Crystal	Symmetry	System	Method	Remark	Result
amorphous Ga-Zn-O with Ga:Zn = 5:1	-	Ga atom (neighbours O at 1.83, 1.89 and 1.90 Å; H at 1.57 Å; nearest metal Ga at 3.00 Å; 1.57 Å from the defect) at an O vacancy holding one H (charge 0; as H on metal; the missing O was bonded to 3 Ga; nearest metals Ga at 1.7 Å, Ga at 2.2 Å, Ga at 2.4 Å, Ga at 3.1 Å and Zn at 3.5 Å)	DFT (r2SCAN)	a learned potential made the glass; this form is never the stable one in HSE06	net s spin on the atom (in its PAW sphere) -0.006 electrons; net p spin on the atom (in its PAW sphere) 0.003 electrons; net d spin on the atom (in its PAW sphere) 0.012 electrons
an O vacancy in amorphous In-Ga-Zn oxide (In:Ga:Zn = 1:3:6)	-	154-atom sample no. 7	DFT (r2SCAN)	a learned potential made the glass; not checked against measurements; the RPA puts such levels lower in energy	transition level below conduction band (+2/0, between each charge's most stable site) -0.06 eV
gas-phase reaction TaEtCl4 → TaHCl4 + C2H4	-	-	transition-state theory on r2SCAN-D4//PBE0-D3(BJ)	not checked against measurements; the saddle lies below the separated products	log10 of the high-pressure rate constant in s⁻¹ (200 °C) 0.3; log10 of the high-pressure rate constant in s⁻¹ (300 °C) 2.5; log10 of the high-pressure rate constant in s⁻¹ (400 °C) 4.1
bixbyite In2O3	-	(F(i) + H(i)) complex, charge +1, spin 1/2, about C1 symmetry, nucleus: O with 4 In at 2.09 to 2.40 Å, 2.45 Å from the atom with the most spin	DD-PBE0 on HSE06 geometries	the defect's images may have set the spin's place	isotropic ¹⁷O hyperfine coupling a -27.0 MHz; axial ¹⁷O hyperfine coupling b (A∥ = a + 2b) -67.0 MHz; quadrupole coupling eQVzz/h of ¹⁷O -7.04 MHz; net spin on the atom (in its Voronoi cell) 0.412 electrons
Si-N bond breaking by HF(aq) together with H3O⁺(aq) in a cluster model of polysilazane or H-rich silicon nitride (SiH2(NH2)-NHSiH3)	-	3 extra explicit H2O, [preassociated etchant] = 1 M, associative mechanism	PBE0-D3(BJ)/SMD//B3LYP-D4	this method missed its lab check; probably overstates the barrier, as another protonated group would leave first; ωB97M-V's Si-N barriers are far below those from measured etch rates	Gibbs energy barrier at 25 °C (largest rise from the reactants or any minimum reached first) 26.0 kJ/mol; log10 of the Eyring rate per bond in s⁻¹ (25 °C, 1 mol/L of preassociated etchant) 8.2
single Au atom on suspended single-layer GaSe with one V_Se in the top face	-	-	rev-vdW-DF2 on r2SCAN+rVV10 geometries	the same calculation in r2SCAN+rVV10 missed its lab check; the highest hop lies on one face, not in the crossing	energy relative to the free atom (at the transition state for passing through) -0.57 eV; energy relative to an adatom on the pristine sheet (at the transition state for passing through) 0.30 eV
polar orthorhombic (Pca21) ZrO2	-	(111)-oriented layer strained biaxially by -3%, whole-crystal polarization flip in which oxygen goes through the planes of metal atoms, by way of Pbcm	HSE06 on r2SCAN+rVV10 geometries	-	calculated band gap (at the transition state) 5.6 eV
Y-doped polar orthorhombic HfO2 (Pca2₁) with Y on 12.5% of cation sites and charge-compensating vacancies on 3.12% of O sites	-	single-domain (001) epitaxial film at 0% in-plane biaxial strain, single Hf28Y4O62 SQS, 1 ∥ long axis, 3 ∥ polarization defined relative to the fluorite phase	DFT (LDA)	not checked against measurements	elastic constant C44 77 GPa; elastic constant C55 67 GPa; elastic constant C66 106 GPa
one molybdenum atom on free-standing monolayer 1H-TaS2 with oxygen in place of one sulfur of the upper face	-	-	rev-vdW-DF2	the same calculation in r2SCAN+rVV10 missed its lab check	binding energy (at its deepest site, against the free atom, positive if bound) 5.82 eV; energy relative to the free atom (at the transition state for passing through) -2.96 eV; energy relative to bulk Mo (at its deepest site) 0.94 eV; energy relative to bulk Mo (at the transition state for passing through) 3.80 eV; energy relative to an adatom on the pristine sheet (at its deepest site) -0.80 eV; energy relative to an adatom on the pristine sheet (at the transition state for passing through) 2.05 eV
molybdenite (MoS2)	P6_3/mmc, #194	(P(S) + v(S)) complex, 2H polytype, at the measured lattice, charge -1, atom: Mo with 4 S at 2.37 to 2.39 Å and 1 P at 2.40 Å, 2.4 Å from the defect	PBEsol ΔSCF on r2SCAN geometries	such values missed their lab check, which had only other elements	core-level Mo 3d binding-energy shift (relative to the perfect crystal) -0.77 eV
amorphous Ga-Zn-O with Ga:Zn = 1:2	-	Ga atom (bonded to 4 O; 3.53 Å from the defect) at interstitial H (charge -1; as H on metal; nearest metals Ga at 1.5 Å, Zn at 2.2 Å, Zn at 2.3 Å, Zn at 2.9 Å and Zn at 3.4 Å)	HSE06 on r2SCAN geometries	such values missed their lab check; a learned potential made the glass; usually not the lowest form at this charge	quadrupole coupling C_Q of ⁷¹Ga -13.7 MHz
bare Ir(111)	-	N atom (bonded to 3 H, and to Ir of the surface) of intact adsorbed NH3, coverage 0.98 per nm²	r2SCAN ΔSCF on r2SCAN+rVV10 geometries	not checked against measurements	core-level N 1s binding-energy shift (relative to N bonded to 3 H in gaseous NH3, after adding the adsorbate-free surface's work function) 0.15 eV; initial-state part of the N 1s shift (relative to N bonded to 3 H in gaseous NH3, after adding the adsorbate-free surface's work function) 3.74 eV; final-state (screening) part of the N 1s shift (relative to N bonded to 3 H in gaseous NH3, after adding the adsorbate-free surface's work function) -3.59 eV
H interstitial in an amorphous In-Ga mixed oxide (In:Ga = 1:5 by moles of metal)	-	defect charge 0, H bridging two Ga at 2.07 and 2.07 Å, H to nearest O 2.23 Å	DFT (r2SCAN)	a learned potential made the glass	Bader charge of H -0.06 e
hexagonal NbSi2	-	orientation-averaged, single crystal, diffuse surface scattering (p = 0)	PBEsol + a Boltzmann size-effect model	not checked against measurements; its bulk resistivity comes from a calculation that missed its lab check	thin-film resistivity at 295 K (5 nm thick) 55.2 μΩ cm; thin-film resistivity at 295 K (10 nm thick) 44.8 μΩ cm; thin-film resistivity at 295 K (20 nm thick) 39.4 μΩ cm; thin-film resistivity at 295 K (50 nm thick) 36.2 μΩ cm
gas-phase reaction Ti(OEt)4 → TiH(OEt)3 + MeCHO	-	-	ωB97M-V//PBE0-D3(BJ)	not checked against measurements	reaction enthalpy at 298 K 202.4 kJ/mol; Gibbs energy of reaction at 298 K and 1 bar 151 kJ/mol; Gibbs energy of reaction at 500 K and 1 bar 113 kJ/mol; Gibbs energy of reaction at 700 K and 1 bar 74 kJ/mol
germanium (100)-(2×1) surface with one OH group and one hydrogen atom per dimer and the groups lined up on one side of the row	-	band of the rock of CH3 bonded to N (the higher in wavenumber of 2 such; 3 modes per cell) at the reacting site after the step O-H* + Hf(NEtMe)4 → O-Hf(NEtMe)3* + HNEtMe, cell area 1.3 nm²	DFT (PBEsol)	the product may have lower forms	harmonic wavenumber (intensity-weighted mean) 1214 cm-1